DFT results

trigonal Co5Ru7 in P3m1, No. 156; optPBE-vdW (remark: not the ground state); density of states within about 0.4 eV of the Fermi energy: 1.131 states/eV per atom; spin polarization ratio near the Fermi energy: -10.86 %; largest local spin magnetic moment μ_spin: 1.452 μB
hexagonal Al3PdHf2 in P6_3/mmc, No. 194, tin atom occupying an aluminum lattice site (Sn_Al), on 1 of 18 sublattice sites; hybrid DFT (HSE06); density of states within about 0.4 eV of the Fermi energy: 0.587 states/eV per atom
triclinic VTi4ZrN6 in P1, No. 1, neutral missing titanium atom (Va_Ti) (site 4 of 4), 36-atom supercell; DFT (r2SCAN); density of states within about 0.4 eV of the Fermi energy: 0.336 states/eV per atom
Si5C in P-4m2, B substituting for C, 1 in 8; HISS; density of states within about 0.4 eV of the Fermi energy: 0.066 states/eV per atom
LaAg3Al2 in P6/mmm; hybrid DFT (HSE06); density of states within about 0.4 eV of the Fermi energy: 0.458 states/eV per atom
trigonal Al3CuNiPt in P3m1, No. 156, silver atom occupying a copper lattice site (Ag_Cu), on 1 of 6 sublattice sites; HISS; density of states within about 0.4 eV of the Fermi energy: 0.197 states/eV per atom
monoclinic Ni2LaGeN in C2/c, No. 15, neutral missing germanium atom (v_Ge), 30-atom supercell; HSE12s; density of states within about 0.4 eV of the Fermi energy: 0.374 states/eV per atom
tetragonal Cu6Ca2P5 in I4/mmm, No. 139, neutral missing phosphorus atom (v_P) (site 1 of 3), 26-atom supercell; DFT (r2SCAN); density of states within about 0.4 eV of the Fermi energy: 0.216 states/eV per atom
tetragonal Ga2Nb5Sb in I4/mcm, No. 140, neutral niobium-on-antimony antisite (Nb_Sb), 32-atom supercell; DFT (r2SCAN); density of states within about 0.4 eV of the Fermi energy: 0.461 states/eV per atom
tetragonal CuPt4Ca2Si3 in P-4m2, No. 115, neutral calcium-on-silicon antisite (Ca_Si) (4-fold site), 30-atom supercell; HISS; density of states within about 0.4 eV of the Fermi energy: 0.328 states/eV per atom
Ca2Al3Ga5 in C222; MS-PBEl; density of states within about 0.4 eV of the Fermi energy: 0.292 states/eV per atom
L12 TaRh3 in Pm-3m, Zr substituting for Ta, 1 in 8; hybrid DFT (HSE06); density of states within about 0.4 eV of the Fermi energy: 0.384 states/eV per atom